Computed values

CaScAl (space group P6₃/mmc)
functional: r2SCAN meta-GGA
NN Sc–Al separation: 2.94 angstrom
smallest calcium–calcium separation d_min: 3.34 angstrom

V6Mo5Ni (space group Immm)
functional: r2SCAN meta-GGA
reflectance at a wavelength of 450 nm: 58 %
reflectance at a wavelength of 550 nm: 61 %
reflectance at a wavelength of 633 nm: 65 %
reflectance at a wavelength of 650 nm: 66 %